First-principles data

At the r²SCAN+rVV10 level, As₂Sr (space group P2₁/m, #11) shows an incompressibility of 48 GPa.